[optB86b-vdW on r2SCAN geometries] TaC (space group Fm-3m), Zn migration by the vacancy mechanism, on C's site, paired with a vacancy of C (remark: not checked against measurements; activation energies built on it missed their lab check): activation energy for migration in three dimensions = 3.13 eV, E_saddle,max (solute hops) − E_min (solute–vacancy pair) = 3.13 eV
[GGA-PBEsol] a single Rh adatom on bare α-Al2O3(0001) (remark: the same calculation in r2SCAN+rVV10 missed its lab check on metal adatoms): E_b of the adatom relative to the free atom (negative = bound) = -2.472 eV
[PBE0-D3(BJ)] gas-phase reaction Bi(OH)3 → Bi(OH)2 + OH: reactant Bi-O distance to the leaving group = 2.054 Å, total Wiberg-Mayer bond index to the leaving ligand = 0.76, relaxed force constant of the bond that breaks = 277 N/m, net Bader charge on the leaving group in the reactant = -0.61 e, D_e to unrelaxed fragments = 349 kJ/mol
[ωB97M-V//r2SCAN+rVV10] methylated amorphous SiO2 (a model of SiOCH), with 2.8 Si-CH3 and 1.4 OH per nm², reaction Ru(chd)(CO)3 → Ru(chd)(CO)2* + CO (Ru(chd)(CO)3 = tricarbonyl(1,3-cyclohexadiene)ruthenium) at a full inhibitor layer of (dimethylamino)trimethylsilane (bound by SiMe3(NMe2) + H* → SiC3H9* + C2H7N; 0.7 per nm²), 1.45 nm² cell (remark: not checked against measurements; one patch of a glass that a learned potential made; the slab may have a lower form): ΔE_TS (vs. separated reactants) = 0.77 eV, energy barrier with respect to the adsorbed state = 1.48 eV, transition-state destabilization by the inhibitor (positive if raised), inhibited minus uninhibited surface at their respective best sites = -0.12 eV
[rev-vdW-DF2//r2SCAN+rVV10] wurtzite-structure (B4) CoO(0001) with 5.7 bridging OH per nm², standing in for the native oxide of cobalt, butanethiol adsorbed, 1.40 nm² surface unit cell (remark: not checked against measurements; includes a rearrangement of the surface; this method nearly closes the oxide's gap): E_ads of the molecule (negative = bound) = -1.09 eV
[LAK on r2SCAN geometries] amorphous indium-gallium oxide (1:1 In:Ga), O atom (bonded to 2 In and 2 Ga; 3.43 Å from the defect) at an O vacancy holding one H (charge -1; as H on metal; the missing O was bonded to 3 In and 1 Ga; nearest metals In at 2.0 Å, Ga at 2.1 Å, In at 2.2 Å, In at 2.4 Å and Ga at 3.2 Å) (remark: such values missed their lab check; a learned potential made the glass; it may ionize in a larger cell; metals trap two of the electrons, and in HSE06 such forms are almost never as stable as charge +1): ¹⁷O quadrupole coupling C_Q (eQV_zz/h) = 2.82 MHz
[r2SCAN + a Boltzmann size-effect model] Al3Ir (space group P6_3/mmc, no. 194), monocrystalline with (10-10) top facet, current flow along [-12-10], zero surface specularity (remark: not checked against measurements; its bulk resistivity comes from a calculation that missed its lab check; the lattice has imaginary phonons at 295 K in one or more functionals): thin-film resistivity at 295 K and 5 nm thickness = 62.6 uOhm cm, thin-film resistivity at 295 K and 10 nm thickness = 46.4 uOhm cm, thin-film resistivity at 295 K and 20 nm thickness = 36.2 uOhm cm
[ωB97X-D3(BJ)] gas-phase reaction RuCp2 + SiCl(OSiH3)3 → RuCpCl + Si(OSiH3)3(cyclo[CHCHCHCHCH]), second reactant: a molecular model of a chloride; surface modeled: silica: Ru-Cl distance (new bond, first product) = 2.25 Å, Mayer bond index for the Ru-Cl bond formed in the first product = 0.89, Hirshfeld partial charge on the Ru atom of the first product = 0.32 e, newly formed Si–C bond distance in product 2 = 1.87 Å, BO_Mayer(Si–C) of the new bond in product 2 = 0.98, Hirshfeld partial charge on Si at the reaction center of the second product = 0.56 e